Calculated properties

PBEsol on r2SCAN+rVV10 geometries predicts that Nb/N co-doped BaTiO3 perovskite (1 Nb replacing Ti and 1 N replacing O per 8 f.u.) (lowest-energy configuration found, zero stress, space group Cm, pseudocubic axes with a ≤ b ≤ c) (remark: not checked against measurements) has an average Born effective charge of Nb along the a axis of 7.01 e, a bb component of the Born effective charge tensor averaged over Nb sites of 7.01 e, an average Born effective charge of Nb along the c axis of 6.61 e, an average Born effective charge of O along the a axis of -3.10 e, a bb component of the Born effective charge tensor averaged over O sites of -3.10 e and an average Born effective charge of O along the c axis of -2.77 e.